1. LaScTa₂O₈ (space group No. 8): PBEsol volume 13.3 Å³/atom